the RPA on formation and cohesion (on r2SCAN's orbitals) run on Fe2Co3 (No. 139) finished: cohesive energy by the RPA = 4.31 eV per atom
hybrid DFT (HSE06) run on K2NiO2 (No. 139) finished: calculated band gap = 4.00 eV
HSE06, with r2SCAN's spin-orbit correction run on ordered Ga0.75Al0.25Se (No. 186) finished: calculated band gap in the cell = 1.81 eV
PBEsol+DMFT at 600 K with a fixed double counting, paramagnetic run on Fe13Ga3 (No. 38) finished: paramagnet's gap by DMFT = 0.0 eV, largest instantaneous local moment along one axis by DMFT = 2.60 μB, paramagnet's largest lasting local moment along one axis by DMFT = 2.30 μB
DFT (r2SCAN) run on ThNiPb (No. 216) finished: volume = 24.2 Å³/atom
DFT (r2SCAN) run on Rh4InAs3 (No. 6) finished: density = 9.58 g/cm³, energy above competing phases = 25 meV/atom, cohesive energy = 4.62 eV/atom, states at Fermi level = 0.18 per eV per atom
r2SCAN+rVV10 run on NaPr2RuO6 (No. 14) (remark: 4f moments left out) finished: largest atomic moment = 1.58 μB, magnetisation = 0.00 T, lead of parallel spins over the best other order = -11 meV per magnetic atom
DFT (r2SCAN) run on (0001) ZnSn(BO3)2 surface (No. 148) finished: surface energy = 0.92 J/m2
an optimally tuned hybrid (PBE-based) run on diphosphorus trisulfide (No. 12) finished: calculated excess of the least direct gap over the band gap, by the optimally tuned hybrid = 0.54 eV, tuned share of exact exchange at short range = 20.4 %, spread of the Wannier function that it's tuned on = 2.50 Å²
DFT (r2SCAN) run on (0001) Na2Pb2Ge2O7 surface (No. 147) finished: ionization energy = 5.13 eV
DFT (r2SCAN) run on Dy3Fe6Ge5 (No. 71) (remark: 4f moments left out) finished: largest atomic moment = 2.73 μB, magnetisation = 0.00 T, size of the spin polarisation at Fermi level = 0.00 %, lead of parallel spins over the best other order = -39 meV per magnetic atom
DFT (r2SCAN) run on NaAlSiO4 (P21/m) finished: shear modulus = 55.9 GPa, Young's modulus = 144 GPa; vs lab value: NaAlSiO4 (nepheline, P63): shear modulus 28.2 GPa (natural mineral, Southeast Tuva), Young's modulus 77.4 GPa (natural mineral, Vishnevya Mts)